Simulation summary

| Compound | System | Theory | Remark | Solution energy (taking up rutile TiO2 and giving off rutile SnO2) [eV per Ti] | Vacuum-level offset of the doped film minus that of the undoped film (dopant-side face relative to the opposite face) [eV] |
|---|---|---|---|---|---|
| freestanding rutile-type SnO2 (P42/mnm) nanosheet with (110) faces and a thickness of 6 cation layers | 2×1 cell, bare, doped with 1 Ti for Sn per 43 Å² cell, dopants in the outermost cation layer | r2SCAN+rVV10 | not checked against measurements | -0.253 | -0.60 |